First-principles data

With DFT-r2SCAN, we obtain for La6Sb2BiAs3 (space group C2, no. 5) a density ρ of 6.378 g cm⁻³, an avg. NN distance r_NN of 3.137 Å, a unit-cell edge length a of 7.846 Å, a length of lattice vector b of 13.58 Å, a unit cell dimension c of 7.837 Å and a conventional unit cell angle β of 109.6 degrees.
Calculations on cubic K2GeF6 with DFT-r2SCAN yield a density ρ of 3.267 g cm⁻³, an avg. NN distance r_NN of 2.048 Å, a unit-cell edge length a of 8.135 Å and an average distance from the K site to its 12 nearest neighbors of 2.885 Å. In the lab, K2GeF6 (Fm-3m) shows a density of 3.01 g/cm³ (cubic) and a = 8.357 Å (cubic).
With DFT-r2SCAN, we obtain for NaLaZrO4 (space group P4/nmm, no. 129) a density ρ of 4.997 g cm⁻³, an avg. NN distance r_NN of 2.112 Å, a unit-cell edge length a of 3.920 Å and an average distance from the Zr site to its 5 nearest neighbors of 2.026 Å.
With rVV10, we obtain for AgI (space group Cmme, no. 67) a density ρ of 5.591 g cm⁻³, an avg. NN distance r_NN of 2.704 Å, a unit-cell edge length a of 5.991 Å, a unit cell dimension c of 6.996 Å and an average distance from the Ag site to its 4 nearest neighbors of 2.850 Å. When AgI (iodargyrite, P63mc) is measured, the density is 5.69 g/cm³.
With DFT-r2SCAN, we obtain for MgSF (space group C2/m, no. 12) a density ρ of 2.466 g cm⁻³, an avg. NN distance r_NN of 2.014 Å, a unit-cell edge length a of 9.633 Å, a length of lattice vector b of 3.522 Å, a unit cell dimension c of 6.076 Å and a conventional unit cell angle β of 100.1 degrees.
Calculations on Hf3NbN4 (space group Pmmm, no. 47) with DFT-r2SCAN yield a density ρ of 12.46 g cm⁻³, an avg. NN distance r_NN of 2.224 Å, a unit-cell edge length a of 3.178 Å, a length of lattice vector b of 4.502 Å, a unit cell dimension c of 6.375 Å and an average distance from the Nb site to its 6 nearest neighbors of 2.275 Å.
Calculations on WRu4Al3 (space group P4/mmm) with DFT-r2SCAN yield a density ρ of 10.16 g cm⁻³, an avg. NN distance r_NN of 2.607 Å, a unit-cell edge length a of 4.259 Å, a unit cell dimension c of 6.027 Å and an average distance from the W site to its 8 nearest neighbors of 2.612 Å.
Calculations on ZnAl2SnP4 (space group I-42m) with DFT-r2SCAN yield a density ρ of 3.491 g cm⁻³, an avg. NN distance r_NN of 2.392 Å, a unit-cell edge length a of 5.566 Å, a unit cell dimension c of 11.12 Å and an average distance from the P site to its 4 nearest neighbors of 2.410 Å.
Calculations on SrMnCuP2 (space group I-4m2) with DFT-PBEsol (remark: not the ground state) yield a density ρ of 5.168 g cm⁻³, an avg. NN distance r_NN of 2.484 Å, a unit-cell edge length a of 3.873 Å, a unit cell dimension c of 11.48 Å and an average distance from the Cu site to its 4 nearest neighbors of 2.311 Å.
With DFT-r2SCAN, we obtain for SrAl2PtPb (space group I4mm, no. 107) a density ρ of 7.870 g cm⁻³, an avg. NN distance r_NN of 2.729 Å and an average distance from the Al site to its 8 nearest neighbors of 2.913 Å.
Calculations on HfPdIn2 (space group P4/mmm, no. 123) with DFT-r2SCAN yield a density ρ of 11.03 g cm⁻³, an avg. NN distance r_NN of 2.890 Å, a unit-cell edge length a of 3.178 Å, a unit cell dimension c of 7.672 Å and an average distance from the Hf site to its 12 nearest neighbors of 3.123 Å.
Calculations on Sn3Ge3S4Te2 (space group Cm, no. 8) with DFT-PBEsol yield a density ρ of 5.508 g cm⁻³, an avg. NN distance r_NN of 2.653 Å, a unit-cell edge length a of 17.78 Å, a length of lattice vector b of 4.046 Å, a unit cell dimension c of 8.182 Å and a conventional unit cell angle β of 101.2 degrees.
Calculations on Sn3Ge3SeS3Te2 (space group Cm, no. 8) with DFT-PBEsol yield a density ρ of 5.677 g cm⁻³, an avg. NN distance r_NN of 2.670 Å, a unit-cell edge length a of 17.90 Å, a length of lattice vector b of 4.071 Å, a unit cell dimension c of 8.229 Å and a conventional unit cell angle β of 101.5 degrees.
Calculations on Ti2PdAl3 (space group R-3m, no. 166) with DFT-r2SCAN yield a density ρ of 4.972 g cm⁻³, an avg. NN distance r_NN of 2.649 Å, a unit-cell edge length a of 5.203 Å, a unit cell dimension c of 12.10 Å and an average distance from the Ti site to its 16 nearest neighbors of 3.033 Å.
With DFT-r2SCAN, we obtain for TiTa2Mo (space group F-43m, no. 216) a density ρ of 12.38 g cm⁻³, an avg. NN distance r_NN of 2.803 Å, a unit-cell edge length a of 6.474 Å and an average distance from the Ta site to its 8 nearest neighbors of 2.803 Å.
Calculations on Sc2C (space group Fd-3m, no. 227) with DFT-r2SCAN yield a density ρ of 3.178 g cm⁻³, an avg. NN distance r_NN of 2.293 Å, a unit-cell edge length a of 9.481 Å and an average distance from the Sc site to its 3 nearest neighbors of 2.293 Å.
With DFT-r2SCAN, we obtain for SnSi2 (space group C2/m, no. 12) a density ρ of 3.956 g cm⁻³, an avg. NN distance r_NN of 2.429 Å, a unit-cell edge length a of 13.54 Å, a length of lattice vector b of 4.103 Å, a unit cell dimension c of 5.837 Å and a conventional unit cell angle β of 115.1 degrees.
With DFT-PBEsol, we obtain for ordered ZrVSn0.5Ge0.5 (space group Imma, no. 74) a density ρ of 7.403 g cm⁻³, an avg. NN distance r_NN of 2.638 Å, a unit-cell edge length a of 5.340 Å, a length of lattice vector b of 5.367 Å, a unit cell dimension c of 14.89 Å and an average distance d_avg from Sn to the 9 nearest atoms of 2.773 Å.
Calculations on CdZn5STe3Se2 (space group Cm) with DFT-HSE06 yield a density ρ of 5.326 g cm⁻³, an avg. NN distance r_NN of 2.501 Å, a unit-cell edge length a of 15.68 Å, a length of lattice vector b of 4.191 Å, a unit cell dimension c of 9.988 Å and a conventional unit cell angle β of 105.9 degrees.
Calculations on ordered Mg0.5Zn0.5Cu2 (space group F-43m, no. 216) with DFT-r2SCAN yield a density ρ of 7.125 g cm⁻³, an avg. NN distance r_NN of 2.557 Å, a unit-cell edge length a of 6.844 Å and an average distance from the Zn site to its 16 nearest neighbors of 2.869 Å.
Calculations on CsLaSTe (space group R3m) with DFT-r2SCAN yield a density ρ of 4.722 g cm⁻³, an avg. NN distance r_NN of 3.198 Å, a unit-cell edge length a of 4.527 Å, a unit cell dimension c of 25.65 Å and an average distance from the Cs site to its 6 nearest neighbors of 3.712 Å.
Calculations on ordered Al0.25Ga0.75Se2 (space group P1, no. 1) with r²SCAN+D3(BJ) yield a density ρ of 4.661 g cm⁻³, an avg. NN distance r_NN of 2.368 Å, a unit-cell edge length a of 6.215 Å, a length of lattice vector b of 6.913 Å, a unit cell dimension c of 8.264 Å and an average distance d_avg from Ga to the 4 nearest atoms of 2.438 Å.
With DFT-r2SCAN, we obtain for MgLaScZrO (space group Pmmm, no. 47) a density ρ of 5.044 g cm⁻³, an avg. NN distance r_NN of 2.493 Å, an average distance d_avg from Sc to the 2 nearest atoms of 2.199 Å and an average distance d_avg from La to the 2 nearest atoms of 2.529 Å.
With DFT-r2SCAN, we obtain for Cu2GaSbSe4 (space group I-42m) a density ρ of 5.428 g cm⁻³, an avg. NN distance r_NN of 2.474 Å, a unit-cell edge length a of 5.888 Å, a unit cell dimension c of 11.20 Å and an average distance from the Sb site to its 4 nearest neighbors of 2.794 Å.
Calculations on CsAg2F3 (space group Immm, no. 71) with DFT-HSE06 yield a density ρ of 5.631 g cm⁻³, an avg. NN distance r_NN of 2.500 Å, a unit-cell edge length a of 3.935 Å, a length of lattice vector b of 4.861 Å, a unit cell dimension c of 12.51 Å and a mean first-shell distance at the F site of 2.424 Å.
With DFT-r2SCAN, we obtain for Ca3Zn5S5Se3 (space group P3m1, no. 156) a density ρ of 3.549 g cm⁻³, an avg. NN distance r_NN of 2.461 Å, a unit-cell edge length a of 4.075 Å, a unit cell dimension c of 27.48 Å and an average distance from the Ca site to its 4 nearest neighbors of 2.654 Å.
Calculations on MgAg2SnTe4 (space group P-42m, no. 111) with DFT-r2SCAN yield a density ρ of 5.367 g cm⁻³, an avg. NN distance r_NN of 2.790 Å, a unit-cell edge length a of 6.419 Å, a unit cell dimension c of 6.527 Å and an average distance from the Te site to its 4 nearest neighbors of 2.795 Å.
Calculations on ordered InP0.2As0.2Sb0.6 (space group Imm2, no. 44) with DFT-r2SCAN yield a density ρ of 5.460 g cm⁻³, an avg. NN distance r_NN of 2.727 Å, a unit-cell edge length a of 4.489 Å, a length of lattice vector b of 4.489 Å, a unit cell dimension c of 31.55 Å and an average distance from the In site to its 4 nearest neighbors of 2.746 Å.
Calculations on tetragonal PbTiO3 (+3% biaxial strain in the (100) plane) with DFT-r2SCAN yield a density ρ of 7.321 g cm⁻³, an avg. NN distance r_NN of 1.980 Å, a minimum first-shell distance around O of 1.730 Å, a longest center-to-vertex distance in the O coordination polyhedron of 2.032 Å and a strain perpendicular to the (100) plane of -2.162 %. When unstrained PbTiO3 (macedonite, tetragonal, P4mm) is measured, the density is 7.82 g/cm³ (natural mineral).
With DFT-r2SCAN, we obtain for ZrNb2Pt (space group P4_2/mmc, no. 131) a density ρ of 10.80 g cm⁻³, an avg. NN distance r_NN of 2.690 Å, a unit-cell edge length a of 5.243 Å, a unit cell dimension c of 5.281 Å and an average distance from the Zr site to its 14 nearest neighbors of 3.056 Å.
Calculations on RhPd (space group P-6m2) with DFT-PBEsol yield a density ρ of 12.35 g cm⁻³, an avg. NN distance r_NN of 2.710 Å, a unit-cell edge length a of 2.710 Å, a unit cell dimension c of 4.427 Å and an average distance from the Rh site to its 12 nearest neighbors of 2.710 Å.
With DFT-r2SCAN, we obtain for Sc2CuAl3 (space group Cm, no. 8) a density ρ of 3.683 g cm⁻³, an avg. NN distance r_NN of 2.632 Å, a unit-cell edge length a of 9.870 Å, a length of lattice vector b of 4.367 Å, a unit cell dimension c of 6.417 Å and a conventional unit cell angle β of 130.2 degrees.